First-principles data

ordered MgZnSi₀.₅Ge₀.₅O₄ in Cm, #8, at 16 GPa; PBEsol; longest center-to-vertex distance in the Mg coordination polyhedron: 2.130 angstrom; volume change: -14.50 %
Mg2PN3 in Cmc21, +0.75% uniaxial strain along [001]; HSE06; longest center-to-vertex distance in the Mg coordination polyhedron: 2.132 angstrom; strain averaged over the two transverse directions: -0.196 %
inverse spinel Mg2TiO4 in Imma; PBEsol; longest center-to-vertex distance in the Mg coordination polyhedron: 2.106 angstrom
Mg2Ni2Si3 in C2/m, +2% uniaxial strain along [100]; r2SCAN; longest center-to-vertex distance in the Mg coordination polyhedron: 3.119 angstrom; strain averaged over the two transverse directions: -0.304 %
Mg3Zn3S5Se in P1, +1.2% uniaxial strain along [100]; HSE06; longest center-to-vertex distance in the Mg coordination polyhedron: 2.568 angstrom; strain averaged over the two transverse directions: -0.391 %
Mg₂AlSbN₄ in Pmn2₁, #31, +0.75% uniaxial strain along [001]; HSE06; longest center-to-vertex distance in the Mg coordination polyhedron: 2.116 angstrom; strain averaged over the two transverse directions: -0.166 %
MgHg₂STe₂ in Cm, #8, at 1.5 GPa; HSE06; longest center-to-vertex distance in the Mg coordination polyhedron: 2.408 angstrom; volume change: -3.147 %
Mg₃Sn₄GeO₈ in Pm, #6, at 1.5 GPa; rev-vdW-DF2; longest center-to-vertex distance in the Mg coordination polyhedron: 2.209 angstrom; volume change: -3.486 %
MgV₂O₅ in Cmcm, #63, at 9 GPa; r2SCAN; longest center-to-vertex distance in the Mg coordination polyhedron: 2.183 angstrom; volume change: -6.917 %
high-pressure clinoenstatite (MgSiO3) in C2/c, -1% biaxial strain in the (100) plane; r2SCAN; longest center-to-vertex distance in the Mg coordination polyhedron: 2.258 angstrom; strain along the (100) plane normal: 0.432 %
ordered Cd₀.₇₅Mg₀.₂₅S₀.₅Se₀.₅ in Cmmm, #65; r2SCAN; longest center-to-vertex distance in the Mg coordination polyhedron: 2.761 angstrom
Zn₂GaMg in Pmma, #51, +2% uniaxial strain along [001]; r2SCAN; longest center-to-vertex distance in the Mg coordination polyhedron: 3.134 angstrom; strain averaged over the two transverse directions: -0.309 %
ordered MgHfSb₀.₅As₀.₅ in Cmcm, #63, +0.5% biaxial strain in the (001) plane; r2SCAN; longest center-to-vertex distance in the Mg coordination polyhedron: 3.267 angstrom; strain along the (001) plane normal: -0.190 %
Mg3Sc2Co2 in C2/m, -2.4% uniaxial strain along [001]; r2SCAN; longest center-to-vertex distance in the Mg coordination polyhedron: 3.335 angstrom; strain averaged over the two transverse directions: 0.799 %
ordered Mg₀.₂₅Hg₀.₂₅Zn₀.₅Te₀.₂₅Se₀.₇₅ in Cm, #8, +1.5% biaxial strain in the (001) plane; HSE06; longest center-to-vertex distance in the Mg coordination polyhedron: 2.770 angstrom; strain along the (001) plane normal: -1.850 %
Mg₄CdZnS₆ in P2/m, #10, at 8 GPa; HSE06; longest center-to-vertex distance in the Mg coordination polyhedron: 2.561 angstrom; volume change: -7.874 %
SrCaMgPAs in Cmc2₁, #36; HSE06; longest center-to-vertex distance in the Mg coordination polyhedron: 2.751 angstrom
Mg₂PbZnTe₄ in Pm, #6, +1% uniaxial strain along [100]; r2SCAN; longest center-to-vertex distance in the Mg coordination polyhedron: 2.953 angstrom; strain averaged over the two transverse directions: -0.211 %
Co₆Mg₃Al₂Si in Immm, #71, at 4.5 GPa; r2SCAN; longest center-to-vertex distance in the Mg coordination polyhedron: 2.844 angstrom; volume change: -2.595 %
wurtzite-stannite MgCu₂SiS₄, -0.5% biaxial strain in the (001) plane; HSE06; longest center-to-vertex distance in the Mg coordination polyhedron: 2.468 angstrom
MgZn₅S₆ in C222, #21, -2% uniaxial strain along [001]; r2SCAN; longest center-to-vertex distance in the Mg coordination polyhedron: 2.418 angstrom; strain averaged over the two transverse directions: 0.786 %
MgHgZnTe₃ in Imm2, #44; HSE06; longest center-to-vertex distance in the Mg coordination polyhedron: 2.792 angstrom
α-Mg₂V₂O₇ in P2₁/c, #14, -3% uniaxial strain along [010]; HSE06; longest center-to-vertex distance in the Mg coordination polyhedron: 2.196 angstrom; strain averaged over the two transverse directions: 0.931 %
Mg3CdF8 in Cmmm; PBEsol; longest center-to-vertex distance in the Mg coordination polyhedron: 2.046 angstrom
Cu₂MgCl₄ in Aem2, #39, at 2 GPa; PBEsol; longest center-to-vertex distance in the Mg coordination polyhedron: 2.349 angstrom; volume change: -7.122 %
Ti₅Mg₂ in C2/m, #12, +2.25% uniaxial strain along [010]; r2SCAN; longest center-to-vertex distance in the Mg coordination polyhedron: 3.016 angstrom; strain averaged over the two transverse directions: -0.875 %
ordered Mg₁.₅Zn₀.₅PbS₂Se in P1, #1, +1.5% biaxial strain in the (001) plane; HSE06; longest center-to-vertex distance in the Mg coordination polyhedron: 2.618 angstrom; strain along the (001) plane normal: -1.790 %
Mg₁₄Si₅O₂₄ in Pbam, #55; HSE06; longest center-to-vertex distance in the Mg coordination polyhedron: 2.221 angstrom